| crystal | symmetry | system | method | result |
|---|---|---|---|---|
| SiGe | Pmma | - | PET-MAD-S 1.6 (machine-learned potential) | lowest optical phonon frequency at Γ (imaginary shown as negative) 110.5 cm^-1 |
| LaLuAl2O6 | P-3m1 | at 3 GPa | DFT (r2SCAN) | calculated bandgap energy 4.03 eV |